aluminium antimonate (No. 65) was studied in HSE06, where its theoretical band gap equals 3.74 eV.

Within M05, TiNa2TeO6 (No. 146) ((0001) plane strained biaxially by -2.4%) is found to have a theoretical band gap of 5.70 eV.